Simulation summary

crystal	space group	method	result
Sc3CuAl3Ge2	P-62m	r²SCAN	free-carrier plasma frequency 3.55 eV; rms band velocity at the Fermi level 4.46 ×10⁵ m/s; ρ0 × λ 18.0 ×10⁻¹⁶ Ω m²; lowest Drude plasma frequency 2.90 eV; maximum Drude plasma frequency 3.83 eV; electrical resistivity times electron mean free path (ρ·λ) for transport along the best axis 15.5 ×10⁻¹⁶ Ω m²
tetragonal Fe2Co3	I4/mmm, no. 139	r²SCAN	free-carrier plasma frequency 6.80 eV; rms band velocity at the Fermi level 6.83 ×10⁵ m/s; ρ0 × λ 9.26 ×10⁻¹⁶ Ω m²; lowest Drude plasma frequency 6.70 eV; maximum Drude plasma frequency 6.85 eV; electrical resistivity times electron mean free path (ρ·λ) for transport along the best axis 8.31 ×10⁻¹⁶ Ω m²
orthorhombic Mg3Rh2Si3	Pnma, no. 62	r²SCAN	free-carrier plasma frequency 2.90 eV; rms band velocity at the Fermi level 3.74 ×10⁵ m/s; ρ0 × λ 23.6 ×10⁻¹⁶ Ω m²; lowest Drude plasma frequency 2.63 eV; maximum Drude plasma frequency 3.15 eV; electrical resistivity times electron mean free path (ρ·λ) for transport along the best axis 21.0 ×10⁻¹⁶ Ω m²
La3IrS2	I4/mmm	r2SCAN+rVV10	free-carrier plasma frequency 3.84 eV; rms band velocity at the Fermi level 4.92 ×10⁵ m/s; ρ0 × λ 18.1 ×10⁻¹⁶ Ω m²; lowest Drude plasma frequency 2.84 eV; maximum Drude plasma frequency 4.25 eV; electrical resistivity times electron mean free path (ρ·λ) for transport along the best axis 15.0 ×10⁻¹⁶ Ω m²
YbAl2Si2	P-3m1	r²SCAN	free-carrier plasma frequency 2.96 eV; rms band velocity at the Fermi level 4.42 ×10⁵ m/s; ρ0 × λ 28.1 ×10⁻¹⁶ Ω m²; lowest Drude plasma frequency 2.08 eV; maximum Drude plasma frequency 3.32 eV; electrical resistivity times electron mean free path (ρ·λ) for transport along the best axis 24.4 ×10⁻¹⁶ Ω m²
tetragonal Al2SbO6	P42/mnm, no. 136	r²SCAN	free-carrier plasma frequency 1.63 eV; rms band velocity at the Fermi level 1.56 ×10⁵ m/s; ρ0 × λ 32.2 ×10⁻¹⁶ Ω m²; lowest Drude plasma frequency 1.16 eV; maximum Drude plasma frequency 1.82 eV; electrical resistivity times electron mean free path (ρ·λ) for transport along the best axis 27.0 ×10⁻¹⁶ Ω m²
NiRhIn2	P4/mmm	r²SCAN	free-carrier plasma frequency 5.73 eV; rms band velocity at the Fermi level 5.91 ×10⁵ m/s; ρ0 × λ 9.58 ×10⁻¹⁶ Ω m²; lowest Drude plasma frequency 4.40 eV; maximum Drude plasma frequency 6.29 eV; electrical resistivity times electron mean free path (ρ·λ) for transport along the best axis 7.88 ×10⁻¹⁶ Ω m²
monoclinic CoRuP4	P2/m, no. 10	r²SCAN	free-carrier plasma frequency 2.19 eV; rms band velocity at the Fermi level 3.92 ×10⁵ m/s; ρ0 × λ 40.9 ×10⁻¹⁶ Ω m²; lowest Drude plasma frequency 1.56 eV; maximum Drude plasma frequency 2.91 eV; electrical resistivity times electron mean free path (ρ·λ) for transport along the best axis 23.2 ×10⁻¹⁶ Ω m²
monoclinic Y3NiCu3	C2/m, no. 12	r²SCAN	free-carrier plasma frequency 3.11 eV; rms band velocity at the Fermi level 3.50 ×10⁵ m/s; ρ0 × λ 19.3 ×10⁻¹⁶ Ω m²; lowest Drude plasma frequency 2.50 eV; maximum Drude plasma frequency 3.91 eV; electrical resistivity times electron mean free path (ρ·λ) for transport along the best axis 12.7 ×10⁻¹⁶ Ω m²
Er2Au	Pnma	r²SCAN	free-carrier plasma frequency 2.48 eV; rms band velocity at the Fermi level 2.71 ×10⁵ m/s; ρ0 × λ 24.2 ×10⁻¹⁶ Ω m²; lowest Drude plasma frequency 2.24 eV; maximum Drude plasma frequency 2.67 eV; electrical resistivity times electron mean free path (ρ·λ) for transport along the best axis 22.2 ×10⁻¹⁶ Ω m²
orthorhombic Ca2Au3Sn5	Cmc21, no. 36	r²SCAN	free-carrier plasma frequency 2.96 eV; rms band velocity at the Fermi level 4.84 ×10⁵ m/s; ρ0 × λ 29.0 ×10⁻¹⁶ Ω m²; lowest Drude plasma frequency 2.21 eV; maximum Drude plasma frequency 3.36 eV; electrical resistivity times electron mean free path (ρ·λ) for transport along the best axis 23.2 ×10⁻¹⁶ Ω m²
orthorhombic La5ScIn6	Immm, no. 71	r²SCAN	free-carrier plasma frequency 2.58 eV; rms band velocity at the Fermi level 3.93 ×10⁵ m/s; ρ0 × λ 33.7 ×10⁻¹⁶ Ω m²; lowest Drude plasma frequency 2.21 eV; maximum Drude plasma frequency 2.99 eV; electrical resistivity times electron mean free path (ρ·λ) for transport along the best axis 25.5 ×10⁻¹⁶ Ω m²
Mg3MnPd12	P4/mmm	r²SCAN	free-carrier plasma frequency 4.93 eV; rms band velocity at the Fermi level 3.93 ×10⁵ m/s; ρ0 × λ 9.95 ×10⁻¹⁶ Ω m²; lowest Drude plasma frequency 4.62 eV; maximum Drude plasma frequency 5.08 eV; electrical resistivity times electron mean free path (ρ·λ) for transport along the best axis 9.53 ×10⁻¹⁶ Ω m²
monoclinic Ni2PdBi4	C2/m, no. 12	r²SCAN	free-carrier plasma frequency 4.53 eV; rms band velocity at the Fermi level 6.29 ×10⁵ m/s; ρ0 × λ 16.2 ×10⁻¹⁶ Ω m²; lowest Drude plasma frequency 3.21 eV; maximum Drude plasma frequency 5.44 eV; electrical resistivity times electron mean free path (ρ·λ) for transport along the best axis 11.9 ×10⁻¹⁶ Ω m²
tetragonal Zn5Ga4	I4/mmm, no. 139	r²SCAN	free-carrier plasma frequency 9.45 eV; rms band velocity at the Fermi level 12.8 ×10⁵ m/s; ρ0 × λ 7.68 ×10⁻¹⁶ Ω m²; lowest Drude plasma frequency 8.89 eV; maximum Drude plasma frequency 9.71 eV; electrical resistivity times electron mean free path (ρ·λ) for transport along the best axis 7.62 ×10⁻¹⁶ Ω m²
Sc6Mg5Ge	Cmmm	r²SCAN	free-carrier plasma frequency 2.12 eV; rms band velocity at the Fermi level 2.20 ×10⁵ m/s; ρ0 × λ 26.3 ×10⁻¹⁶ Ω m²; lowest Drude plasma frequency 1.84 eV; maximum Drude plasma frequency 2.47 eV; electrical resistivity times electron mean free path (ρ·λ) for transport along the best axis 20.1 ×10⁻¹⁶ Ω m²
orthorhombic BaCaCu10	Pmmm, no. 47	r²SCAN	free-carrier plasma frequency 4.41 eV; rms band velocity at the Fermi level 5.01 ×10⁵ m/s; ρ0 × λ 14.5 ×10⁻¹⁶ Ω m²; lowest Drude plasma frequency 3.57 eV; maximum Drude plasma frequency 5.61 eV; electrical resistivity times electron mean free path (ρ·λ) for transport along the best axis 10.2 ×10⁻¹⁶ Ω m²
D0a TaNi3	-	r²SCAN	free-carrier plasma frequency 3.56 eV; rms band velocity at the Fermi level 3.17 ×10⁵ m/s; ρ0 × λ 13.8 ×10⁻¹⁶ Ω m²; lowest Drude plasma frequency 2.74 eV; maximum Drude plasma frequency 4.00 eV; electrical resistivity times electron mean free path (ρ·λ) for transport along the best axis 10.3 ×10⁻¹⁶ Ω m²
orthorhombic Mn2AsP	Pmma, no. 51	r²SCAN	free-carrier plasma frequency 5.15 eV; rms band velocity at the Fermi level 6.21 ×10⁵ m/s; ρ0 × λ 12.2 ×10⁻¹⁶ Ω m²; lowest Drude plasma frequency 4.89 eV; maximum Drude plasma frequency 5.61 eV; electrical resistivity times electron mean free path (ρ·λ) for transport along the best axis 10.2 ×10⁻¹⁶ Ω m²
orthorhombic BaSi6	Cmcm, no. 63	r²SCAN	free-carrier plasma frequency 4.39 eV; rms band velocity at the Fermi level 6.64 ×10⁵ m/s; ρ0 × λ 19.4 ×10⁻¹⁶ Ω m²; lowest Drude plasma frequency 2.41 eV; maximum Drude plasma frequency 6.70 eV; electrical resistivity times electron mean free path (ρ·λ) for transport along the best axis 9.57 ×10⁻¹⁶ Ω m²
cubic Sc7In	Fm-3m, no. 225	r²SCAN	free-carrier plasma frequency 2.31 eV; rms band velocity at the Fermi level 2.51 ×10⁵ m/s; ρ0 × λ 23.8 ×10⁻¹⁶ Ω m²
tetragonal Ba2Au7Bi	P-4m2, no. 115	r²SCAN	free-carrier plasma frequency 3.82 eV; rms band velocity at the Fermi level 7.12 ×10⁵ m/s; ρ0 × λ 24.8 ×10⁻¹⁶ Ω m²; lowest Drude plasma frequency 2.31 eV; maximum Drude plasma frequency 4.39 eV; electrical resistivity times electron mean free path (ρ·λ) for transport along the best axis 19.1 ×10⁻¹⁶ Ω m²
rhombohedral AgSnSe2	R-3m, no. 166	r²SCAN	free-carrier plasma frequency 4.81 eV; rms band velocity at the Fermi level 9.19 ×10⁵ m/s; ρ0 × λ 19.8 ×10⁻¹⁶ Ω m²; lowest Drude plasma frequency 4.46 eV; maximum Drude plasma frequency 4.97 eV; electrical resistivity times electron mean free path (ρ·λ) for transport along the best axis 18.7 ×10⁻¹⁶ Ω m²
tetragonal La2AuGa3Al4	P-4m2, no. 115	r²SCAN	free-carrier plasma frequency 2.82 eV; rms band velocity at the Fermi level 5.02 ×10⁵ m/s; ρ0 × λ 37.3 ×10⁻¹⁶ Ω m²; lowest Drude plasma frequency 1.61 eV; maximum Drude plasma frequency 3.26 eV; electrical resistivity times electron mean free path (ρ·λ) for transport along the best axis 29.2 ×10⁻¹⁶ Ω m²
tetragonal CaMg9Pt2	I41/amd, no. 141	r²SCAN	free-carrier plasma frequency 3.66 eV; rms band velocity at the Fermi level 4.50 ×10⁵ m/s; ρ0 × λ 17.9 ×10⁻¹⁶ Ω m²; lowest Drude plasma frequency 3.37 eV; maximum Drude plasma frequency 3.80 eV; electrical resistivity times electron mean free path (ρ·λ) for transport along the best axis 17.1 ×10⁻¹⁶ Ω m²
orthorhombic Cr2SiO6	Pnnm, no. 58	r2SCAN+U	free-carrier plasma frequency 0.64 eV; rms band velocity at the Fermi level 1.68 ×10⁵ m/s; ρ0 × λ 218 ×10⁻¹⁶ Ω m²; lowest Drude plasma frequency 0.51 eV; maximum Drude plasma frequency 0.81 eV; electrical resistivity times electron mean free path (ρ·λ) for transport along the best axis 153 ×10⁻¹⁶ Ω m²
tetragonal MgZr3Zn2	P4/mmm, no. 123	r²SCAN	free-carrier plasma frequency 1.95 eV; rms band velocity at the Fermi level 3.26 ×10⁵ m/s; ρ0 × λ 44.3 ×10⁻¹⁶ Ω m²; lowest Drude plasma frequency 1.93 eV; maximum Drude plasma frequency 1.99 eV; electrical resistivity times electron mean free path (ρ·λ) for transport along the best axis 41.6 ×10⁻¹⁶ Ω m²
tetragonal YIrAl4Si2	P4/mmm, no. 123	r²SCAN	free-carrier plasma frequency 3.93 eV; rms band velocity at the Fermi level 6.22 ×10⁵ m/s; ρ0 × λ 21.3 ×10⁻¹⁶ Ω m²; lowest Drude plasma frequency 3.21 eV; maximum Drude plasma frequency 4.24 eV; electrical resistivity times electron mean free path (ρ·λ) for transport along the best axis 18.8 ×10⁻¹⁶ Ω m²
tetragonal VNi15Cu4	P4/mmm, no. 123	r²SCAN	free-carrier plasma frequency 3.26 eV; rms band velocity at the Fermi level 2.37 ×10⁵ m/s; ρ0 × λ 14.0 ×10⁻¹⁶ Ω m²; lowest Drude plasma frequency 2.33 eV; maximum Drude plasma frequency 3.63 eV; electrical resistivity times electron mean free path (ρ·λ) for transport along the best axis 11.9 ×10⁻¹⁶ Ω m²
monoclinic MnAuTe4	C2/m, no. 12	r2SCAN+rVV10	free-carrier plasma frequency 4.41 eV; rms band velocity at the Fermi level 7.17 ×10⁵ m/s; ρ0 × λ 19.5 ×10⁻¹⁶ Ω m²; lowest Drude plasma frequency 2.94 eV; maximum Drude plasma frequency 5.20 eV; electrical resistivity times electron mean free path (ρ·λ) for transport along the best axis 14.6 ×10⁻¹⁶ Ω m²
hexagonal Ca3PdSn5	P-62m, no. 189	r²SCAN	free-carrier plasma frequency 4.25 eV; rms band velocity at the Fermi level 6.97 ×10⁵ m/s; ρ0 × λ 20.2 ×10⁻¹⁶ Ω m²; lowest Drude plasma frequency 3.59 eV; maximum Drude plasma frequency 4.54 eV; electrical resistivity times electron mean free path (ρ·λ) for transport along the best axis 18.4 ×10⁻¹⁶ Ω m²
Sc2TiCo3	Cmmm	r²SCAN	free-carrier plasma frequency 4.62 eV; rms band velocity at the Fermi level 5.91 ×10⁵ m/s; ρ0 × λ 13.9 ×10⁻¹⁶ Ω m²; lowest Drude plasma frequency 4.13 eV; maximum Drude plasma frequency 4.91 eV; electrical resistivity times electron mean free path (ρ·λ) for transport along the best axis 12.3 ×10⁻¹⁶ Ω m²